Compound & System & Functional & Remark & Result \\
\hline
SiO$_2$ glass & one HCl molecule & transition-state theory on PBE0-D3(BJ) on r2SCAN+rVV10 geometries & not checked against measurements; a learned potential made the glass; may hold only below about 10^5 Pa; uncertain by an order of magnitude or more; a real film may be far more permeable & log10 P (P in mol m⁻¹ s⁻¹ Pa⁻¹, dilute gas, 25 °C, median of 5 cells) -37.0 \\
HfO$_2$ glass & one Ne atom, at one cell's bottleneck, in a ring of 4 Hf and 4 O atoms, centred 1.47 Å from the nearest atom of the undisturbed glass, closest contact Ne to O 2.12 Å & transition-state theory on r2SCAN+rVV10 & not checked against measurements; a learned potential made the glass; bonds of the glass change; uncertain by an order of magnitude or more; a real film may be far more permeable & log10 of that cell's dilute-gas permeability in mol/(m s Pa) at 25 °C -63.4; log10 of that cell's dilute-gas permeability in mol/(m s Pa) at 200 °C -45.2; log10 of that cell's dilute-gas permeability in mol/(m s Pa) at 400 °C -36.0 \\
non-crystalline SiOCN with 11 atom % H (represented by Si$_{40}$O$_{40}$N$_{18}$C$_{10}$H$_{14}$) & one Ar atom, at one cell's bottleneck, in a ring of 7 Si, 2 N and 5 O atoms, centred 1.81 Å from the nearest atom of the undisturbed glass, closest contact Ar to O 2.50 Å & transition-state theory on r2SCAN+rVV10 & not checked against measurements; the glass is a bond-switching model; may hold only below about 10^5 Pa; uncertain by an order of magnitude or more; a real film may be far more permeable & log10 of that cell's dilute-gas permeability in mol/(m s Pa) at 25 °C -59.2 \\
Si$_4$O$_5$N$_2$ glass & one HF molecule & transition-state theory on r2SCAN on r2SCAN+rVV10 geometries & not checked against measurements; a learned potential made the glass; may hold only below about 10^3 Pa; for the intact gas, which may also react with the glass; uncertain by an order of magnitude or more; a real film may be far more permeable; in some cells the gas reacts beyond the saddle, or one of the path's saddles is unconfirmed, so the barrier may be too low, or the top is approximate, as no saddle converged & log10 P (P in mol m⁻¹ s⁻¹ Pa⁻¹, dilute gas, 25 °C, median of 5 cells) -26.4 \\
organosilicate glass (SiCOH) with 25% of its bridges as Si-CH$_2$-Si (Si$_{32}$C$_{16}$O$_{48}$H$_{32}$ model) & one He atom, at one cell's bottleneck, in a ring of 7 Si and 7 O atoms, centred 2.46 Å from the nearest atom of the undisturbed glass, closest contact He to O 2.52 Å & transition-state theory on r2SCAN+rVV10 & not checked against measurements; the glass is a bond-switching model; uncertain by an order of magnitude or more; a real film may be far more permeable & log10 of that cell's dilute-gas permeability in mol/(m s Pa) at 25 °C -14.7; log10 of that cell's dilute-gas permeability in mol/(m s Pa) at 200 °C -14.1; log10 of that cell's dilute-gas permeability in mol/(m s Pa) at 400 °C -13.7 \\
a-SiCN:H with 21 at.% H (modeled as Si$_{46}$N$_{32}$C$_{26}$H$_{28}$) & one N2 molecule, at one cell's bottleneck, in a ring of 9 Si, 4 C and 5 N atoms, centred 1.38 Å from the nearest atom of the undisturbed glass, closest contact N to H 1.92 Å & transition-state theory on r2SCAN+rVV10 & not checked against measurements; the glass is a bond-switching model; for the intact gas, which may also react with the glass; uncertain by an order of magnitude or more; a real film may be far more permeable & log10 of that cell's dilute-gas permeability in mol/(m s Pa) at 25 °C -57.0; log10 of that cell's dilute-gas permeability in mol/(m s Pa) at 200 °C -41.6; log10 of that cell's dilute-gas permeability in mol/(m s Pa) at 400 °C -33.8 \\
amorphous SiO$_2$ with one OH group per six Si atoms (Si$_{36}$O$_{75}$H$_6$ model) & one CO molecule, at one cell's bottleneck, centred 2.33 Å from the nearest atom of the undisturbed glass, closest contact C to O 2.58 Å & transition-state theory on r2SCAN+rVV10 & not checked against measurements; the glass is a bond-switching model; what the saddle joins is unconfirmed; uncertain by an order of magnitude or more; a real film may be far more permeable & log10 of that cell's dilute-gas permeability in mol/(m s Pa) at 25 °C -21.2; log10 of that cell's dilute-gas permeability in mol/(m s Pa) at 200 °C -19.0; log10 of that cell's dilute-gas permeability in mol/(m s Pa) at 400 °C -17.8 \\
amorphous Nb2O5 & one He atom & transition-state theory on r2SCAN+rVV10 & not checked against measurements; a learned potential made the glass; uncertain by an order of magnitude or more; a real film may be far more permeable & log10 P (P in mol m⁻¹ s⁻¹ Pa⁻¹, dilute gas, 25 °C, median of 5 cells) -22.6; log10 P (P in mol m⁻¹ s⁻¹ Pa⁻¹, dilute gas, 200 °C, median of 5 cells) -19.0; log10 P (P in mol m⁻¹ s⁻¹ Pa⁻¹, dilute gas, 400 °C, median of 5 cells) -17.3 \\
a-SiCN:H with 39 at.% H (modeled as Si$_{36}$N$_{22}$C$_{28}$H$_{54}$) & one H2 molecule & transition-state theory on PBE0-D3(BJ) on r2SCAN+rVV10 geometries & not checked against measurements; the glass is a bond-switching model; uncertain by an order of magnitude or more; a real film may be far more permeable; in some cells what the saddle joins is unconfirmed, or the top is approximate, as no saddle converged & log10 P (P in mol m⁻¹ s⁻¹ Pa⁻¹, dilute gas, 25 °C, median of 5 cells) -14.9; log10 P (P in mol m⁻¹ s⁻¹ Pa⁻¹, dilute gas, 200 °C, median of 5 cells) -14.1; log10 P (P in mol m⁻¹ s⁻¹ Pa⁻¹, dilute gas, 400 °C, median of 5 cells) -13.6 \\
porous carbon-doped oxide (SiCOH) with a methyl-to-silicon ratio of 2:3 (Si$_{27}$C$_{18}$O$_{45}$H$_{54}$ supercell) & one NH3 molecule, at one cell's bottleneck, centred 1.95 Å from the nearest atom of the undisturbed glass, closest contact H to H 2.35 Å & transition-state theory on r2SCAN+rVV10 & not checked against measurements; the glass is a bond-switching model; what the saddle joins is unconfirmed; one of the path's saddles is unconfirmed, so the barrier may be too low; a lower path may be missing; uncertain by an order of magnitude or more; a real film may be far more permeable & log10 of that cell's dilute-gas permeability in mol/(m s Pa) at 25 °C -11.8; log10 of that cell's dilute-gas permeability in mol/(m s Pa) at 200 °C -12.4; log10 of that cell's dilute-gas permeability in mol/(m s Pa) at 400 °C -12.6 \\
hydrogenated amorphous carbon (a-C:H) with 36% H (modelled as C96H54) & one HF molecule, at one cell's bottleneck, in a ring of 17 C atoms, centred 1.6 Å from the nearest atom of the undisturbed glass, closest contact F to H 1.91 Å & transition-state theory on r2SCAN+rVV10 & not checked against measurements; the glass is a bond-switching model; uncertain by an order of magnitude or more; a real film may be far more permeable & log10 of that cell's dilute-gas permeability in mol/(m s Pa) at 200 °C -22.2; log10 of that cell's dilute-gas permeability in mol/(m s Pa) at 400 °C -20.0 \\
non-crystalline SiBCN with 8 atom % H (represented by Si$_{28}$B$_{24}$N$_{54}$C$_8$H$_{10}$) & one CH4 molecule & transition-state theory on rev-vdW-DF2 on r2SCAN+rVV10 geometries & not checked against measurements; the glass is a bond-switching model; for the intact gas, which may also react with the glass; uncertain by an order of magnitude or more; a real film may be far more permeable & log10 P (P in mol m⁻¹ s⁻¹ Pa⁻¹, dilute gas, 200 °C, median of 5 cells) -39.2; log10 P (P in mol m⁻¹ s⁻¹ Pa⁻¹, dilute gas, 400 °C, median of 5 cells) -32.1 \\
amorphous hydrogenated silicon nitride (SiN:H) with 20 atomic percent hydrogen (simulation cell Si$_{44}$N$_{62}$H$_{26}$) & one H2 molecule & transition-state theory on PBE0-D3(BJ) on r2SCAN+rVV10 geometries & not checked against measurements; the glass is a bond-switching model; uncertain by an order of magnitude or more; a real film may be far more permeable & log10 P (P in mol m⁻¹ s⁻¹ Pa⁻¹, dilute gas, 25 °C, median of 5 cells) -28.9; log10 P (P in mol m⁻¹ s⁻¹ Pa⁻¹, dilute gas, 200 °C, median of 5 cells) -23.2; log10 P (P in mol m⁻¹ s⁻¹ Pa⁻¹, dilute gas, 400 °C, median of 5 cells) -20.3 \\
amorphous phosphosilicate with a 1:8 phosphorus-to-silicon atom ratio (represented by Si$_{32}$P$_4$O$_{74}$) & one CO2 molecule & transition-state theory on PBE0-D3(BJ) on r2SCAN+rVV10 geometries & not checked against measurements; the glass is a bond-switching model; may hold only below about 10^4 Pa; uncertain by an order of magnitude or more; a real film may be far more permeable; in some cells what the saddle joins is unconfirmed, or the barrier is only a lower bound for its path & log10 P (P in mol m⁻¹ s⁻¹ Pa⁻¹, dilute gas, 25 °C, median of 5 cells) -29.9 \\
TiO$_2$ glass & one Ne atom & transition-state theory on PBE0-D3(BJ) on r2SCAN+rVV10 geometries & not checked against measurements; a learned potential made the glass; uncertain by an order of magnitude or more; a real film may be far more permeable; in some cells the barrier is only a lower bound for its path, or the top is approximate, as no saddle converged & log10 P (P in mol m⁻¹ s⁻¹ Pa⁻¹, dilute gas, 25 °C, median of 5 cells) -49.9; log10 P (P in mol m⁻¹ s⁻¹ Pa⁻¹, dilute gas, 200 °C, median of 5 cells) -36.7; log10 P (P in mol m⁻¹ s⁻¹ Pa⁻¹, dilute gas, 400 °C, median of 5 cells) -30.0 \\
Si$_3$N$_4$ glass & one Ne atom & transition-state theory on r2SCAN on r2SCAN+rVV10 geometries & not checked against measurements; a learned potential made the glass; uncertain by an order of magnitude or more; a real film may be far more permeable; in some cells the top is approximate, as no saddle converged & log10 P (P in mol m⁻¹ s⁻¹ Pa⁻¹, dilute gas, 25 °C, median of 5 cells) -91.3; log10 P (P in mol m⁻¹ s⁻¹ Pa⁻¹, dilute gas, 200 °C, median of 5 cells) -62.8; log10 P (P in mol m⁻¹ s⁻¹ Pa⁻¹, dilute gas, 400 °C, median of 5 cells) -48.2; log10 P (P in mol m⁻¹ s⁻¹ Pa⁻¹, dilute gas, 900 °C, median of 5 cells) -33.5 \\
organosilicate glass (SiCOH) with one methyl group to each Si (modelled as Si22C22O33H66) & one Xe atom, at one cell's bottleneck, centred 1.53 Å from the nearest atom of the undisturbed glass, closest contact Xe to H 2.87 Å & transition-state theory on r2SCAN+rVV10 & not checked against measurements; the glass is a bond-switching model; what the saddle joins is unconfirmed; one of the path's saddles is unconfirmed, so the barrier may be too low; a lower path may be missing; the top is approximate, as no saddle converged; uncertain by an order of magnitude or more; a real film may be far more permeable & log10 of that cell's dilute-gas permeability in mol/(m s Pa) at 25 °C -21.0; log10 of that cell's dilute-gas permeability in mol/(m s Pa) at 200 °C -18.5; log10 of that cell's dilute-gas permeability in mol/(m s Pa) at 400 °C -17.1 \\
Al$_2$O$_3$ glass & one Ne atom, at one cell's bottleneck, in a ring of 5 Al and 5 O atoms, centred 1.81 Å from the nearest atom of the undisturbed glass, closest contact Ne to Al 2.17 Å & transition-state theory on r2SCAN+rVV10 & not checked against measurements; a learned potential made the glass; bonds of the glass change; uncertain by an order of magnitude or more; a real film may be far more permeable & log10 of that cell's dilute-gas permeability in mol/(m s Pa) at 25 °C -68.0; log10 of that cell's dilute-gas permeability in mol/(m s Pa) at 200 °C -48.1; log10 of that cell's dilute-gas permeability in mol/(m s Pa) at 400 °C -38.0 \\
amorphous carbon-doped silicon oxide (SiCOH) with a methyl/Si molar ratio of one third (represented by Si$_{30}$C$_{10}$O$_{55}$H$_{30}$) & one CH4 molecule, at one cell's bottleneck, centred 1.16 Å from the nearest atom of the undisturbed glass, closest contact H to H 2.15 Å & transition-state theory on r2SCAN+rVV10 & not checked against measurements; the glass is a bond-switching model; uncertain by an order of magnitude or more; a real film may be far more permeable & log10 of that cell's dilute-gas permeability in mol/(m s Pa) at 25 °C -27.2; log10 of that cell's dilute-gas permeability in mol/(m s Pa) at 200 °C -22.5; log10 of that cell's dilute-gas permeability in mol/(m s Pa) at 400 °C -20.1 \\
B- and P-doped silica glass with B:P:Si = 3:2:14 (simulated as Si$_{28}$B$_6$P$_4$O$_{75}$) & one CH4 molecule & transition-state theory on PBE0-D3(BJ) on r2SCAN+rVV10 geometries & not checked against measurements; the glass is a bond-switching model; uncertain by an order of magnitude or more; a real film may be far more permeable; in some cells counted from a lower form of the glass, or the gas only turns or shifts at the saddle & log10 P (P in mol m⁻¹ s⁻¹ Pa⁻¹, dilute gas, 25 °C, median of 5 cells) -39.2; log10 P (P in mol m⁻¹ s⁻¹ Pa⁻¹, dilute gas, 200 °C, median of 5 cells) -30.3; log10 P (P in mol m⁻¹ s⁻¹ Pa⁻¹, dilute gas, 400 °C, median of 5 cells) -25.7; log10 P (P in mol m⁻¹ s⁻¹ Pa⁻¹, dilute gas, 900 °C, median of 5 cells) -20.9 \\
Si$_2$N$_2$O glass & one Kr atom, at one cell's bottleneck, in a ring of 6 Si, 3 N and 3 O atoms, centred 1.46 Å from the nearest atom of the undisturbed glass, closest contact Kr to Si 2.24 Å & transition-state theory on r2SCAN+rVV10 & not checked against measurements; a learned potential made the glass; bonds of the glass change; uncertain by an order of magnitude or more; a real film may be far more permeable & log10 of that cell's dilute-gas permeability in mol/(m s Pa) at 25 °C -142.4; log10 of that cell's dilute-gas permeability in mol/(m s Pa) at 200 °C -95.2; log10 of that cell's dilute-gas permeability in mol/(m s Pa) at 400 °C -71.3; log10 of that cell's dilute-gas permeability in mol/(m s Pa) at 900 °C -47.1 \\
amorphous HfAl2O5 & one He atom & transition-state theory on r2SCAN+rVV10 & not checked against measurements; a learned potential made the glass; uncertain by an order of magnitude or more; a real film may be far more permeable & log10 P (P in mol m⁻¹ s⁻¹ Pa⁻¹, dilute gas, 25 °C, median of 5 cells) -41.6; log10 P (P in mol m⁻¹ s⁻¹ Pa⁻¹, dilute gas, 200 °C, median of 5 cells) -31.2; log10 P (P in mol m⁻¹ s⁻¹ Pa⁻¹, dilute gas, 400 °C, median of 5 cells) -26.0 \\
Al$_2$SiO$_5$ glass & one N2 molecule, at one cell's bottleneck, in a ring of 2 Al, 3 Si and 5 O atoms, centred 1.59 Å from the nearest atom of the undisturbed glass, closest contact N to Al 2.05 Å & transition-state theory on r2SCAN+rVV10 & not checked against measurements; a learned potential made the glass; uncertain by an order of magnitude or more; a real film may be far more permeable & log10 of that cell's dilute-gas permeability in mol/(m s Pa) at 25 °C -74.1; log10 of that cell's dilute-gas permeability in mol/(m s Pa) at 200 °C -52.7; log10 of that cell's dilute-gas permeability in mol/(m s Pa) at 400 °C -41.7; log10 of that cell's dilute-gas permeability in mol/(m s Pa) at 900 °C -30.6 \\